{"formula": "YAgTeSe", "sg": "P21", "case": "300 K", "xc": "r2SCAN+rVV10", "size of cubic forces relative to harmonic forces in per cent for classical thermal motion": 23, "4ph percentage of the scattering rate of heat-carrying modes": 15, "off-diagonal contribution to lattice thermal conductivity in percent": 18}